Computed values

## SrSnSi3O9 [P-6c2]
r2SCAN results
ordinary refractive index: 1.650
refractive index for light polarized along the c axis: 1.641

## AlB2-type titanium diboride [P6/mmm], negative charge carriers (e⁻)
r²SCAN with spin–orbit coupling results
remark: The undoped crystal's own electrons and holes change the coefficient by 10 μV/K or more up to 10²¹ per cm³ at 300 K, up to 10²¹ at 600 K and up to 10²¹ at 900 K, and the second set's often at heavier doping and lower temperature too. Those values hang on the overlap, and on giving electrons and holes the same relaxation time. r2SCAN can close a real gap
Seebeck coefficient at 300 K and a carrier concentration of 1e+18 cm⁻³: -18 uV/K
Seebeck coefficient at 300 K and a carrier concentration of 1e+19 cm⁻³: -18 uV/K
Seebeck coefficient at 300 K and a carrier concentration of 1e+20 cm⁻³: -17 uV/K
Seebeck coefficient at 300 K and a carrier concentration of 1e+21 cm⁻³: -16 uV/K

## Ga$_{16}$Co$_{3}$Y$_{4}$ [P4/mmm]
r2SCAN results
maximum phonon energy: 33 meV

## ZrLa$_{2}$O$_{5}$ [Pnma]
r2SCAN results
ε$_{∞}$: 4.25
lattice contribution to the permittivity ε$_{latt}$: 20.4
RI: 2.06
birefringence magnitude: 0.025
below-gap reflectance: 0.120
α$_{e}$: 15.5 Å³ per formula unit

## VNa$_{3}$OS$_{3}$ [Cmc2$_{1}$]
r2SCAN results
remark: without LO-TO splitting
highest optical phonon frequency at Γ: 894 cm-1

## AmOI [P4/nmm]
r²SCAN+rVV10 results
remark: without LO-TO splitting
highest optical phonon frequency at Γ: 416 cm-1

## ScSr$_{3}$P$_{3}$ [Pnma], temperature: 600 K
r²SCAN+rVV10 results
lattice heat conductivity: 1.2 W/m-K
isotopically pure lattice thermal conductivity: 1.2 W/m-K
lattice thermal conductivity at a crystallite size of 100 nm: 1.0 W/m-K
thermal diffusivity of the lattice: 0.82 mm²/s
constant-volume volumetric heat capacity ρc_v: 1.47 MJ/(m³ K)
heat-capacity-weighted mean anharmonic linewidth relative to frequency (%): 3.5

## ZrPdSr$_{2}$O$_{6}$ [P2$_{1}$/c], negative charge carriers (e⁻)
r²SCAN with spin–orbit coupling results
Seebeck coefficient at 900 K and a carrier concentration of 1e+18 cm⁻³: -730 uV/K
Seebeck coefficient at 900 K and a carrier concentration of 1e+19 cm⁻³: -532 uV/K
Seebeck coefficient at 900 K and a carrier concentration of 1e+20 cm⁻³: -334 uV/K
Seebeck coefficient at 900 K and a carrier concentration of 1e+21 cm⁻³: -140 uV/K

## Sr4CaS5 [I4/mmm], at 300 K
r²SCAN+rVV10 results
grain-interior phonon thermal conductivity parallel to a at 100 nm grain size: 5.9 W/m-K
single-grain lattice thermal conductivity κ$_{l}$ (b axis, 100 nm grain): 5.9 W/m-K
c-axis lattice thermal conductivity of a single 100 nm grain: 3.2 W/m-K

## TiNd$_{2}$O$_{5}$ [Pnma], temperature: 600 K
r2SCAN results
lattice heat conductivity: 3.0 W/m-K
isotopically pure lattice thermal conductivity: 3.0 W/m-K
lattice thermal conductivity at a crystallite size of 100 nm: 2.4 W/m-K
thermal diffusivity of the lattice: 1.2 mm²/s
constant-volume volumetric heat capacity ρc_v: 2.61 MJ/(m³ K)
heat-capacity-weighted mean anharmonic linewidth relative to frequency (%): 5.4

## chromium(II) hydrazinium sulfate (Cr(N$_{2}$H$_{5}$)$_{2}$(SO$_{4}$)$_{2}$) [P-1]
r²SCAN+rVV10 results
one-dimensional rms displacement of Cr atoms at 298 K: 0.109 Å
one-dimensional rms displacement of N atoms at 298 K: 0.116 Å
one-dimensional rms displacement of H atoms at 298 K: 0.178 Å
one-dimensional rms displacement of S atoms at 298 K: 0.103 Å
one-dimensional rms displacement of O atoms at 298 K: 0.130 Å

## IrSr$_{2}$ [Fm-3m]
PBEsol with spin–orbit coupling results
ħω_p: 3.4 eV
RMS Fermi speed: 0.35 ×10⁶ m/s
sum of the spin-up and spin-down DOS at the Fermi energy: 1.08 per eV per atom
λ$_{ep}$: 0.39
λ$_{tr}$: 0.37
λ$_{tr}$-weighted median phonon energy: 7.3 meV

## antimony(III) oxide (Sb$_{2}$O$_{3}$) [Pccn]
HSE06 results
ε$_{∞}$: 4.57
RI: 2.14
birefringence magnitude: 0.181
below-gap reflectance: 0.131
α$_{e}$: 11.1 Å³ per formula unit
measured: refractive index = 2.35 (orthorhombic, at 589 nm), size of the birefringence = 0.17 (valentinite, single crystal)

## AuCrF6 [R-3], at 300 K
r²SCAN+U results
lattice heat conductivity: 8.7 W/m-K
isotopically pure lattice thermal conductivity: 8.7 W/m-K
lattice thermal conductivity at a crystallite size of 100 nm: 5.6 W/m-K
thermal diffusivity of the lattice: 3.1 mm²/s
constant-volume volumetric heat capacity ρc_v: 2.78 MJ/(m³ K)
heat-capacity-weighted mean anharmonic linewidth relative to frequency (%): 3.0

## Rb2PdC2 [P-3m1], electrons
HSE06 with spin–orbit coupling results
Seebeck coefficient at 900 K and a carrier concentration of 1e+18 cm⁻³: -657 uV/K
Seebeck coefficient at 900 K and a carrier concentration of 1e+19 cm⁻³: -459 uV/K
Seebeck coefficient at 900 K and a carrier concentration of 1e+20 cm⁻³: -265 uV/K
Seebeck coefficient at 900 K and a carrier concentration of 1e+21 cm⁻³: -96 uV/K

## CHKN4O [P21/c]
r²SCAN+rVV10 results
highest lattice vibrational frequency: 2930 cm-1
highest longitudinal-optic mode frequency at the Brillouin zone centre: 2926 cm-1
mean vibrational frequency: 762 cm-1
first-moment Debye temperature: 1462 K
largest phonon DOS gap: 1084 cm-1
E$_{ZPE}$: 141.8 meV/atom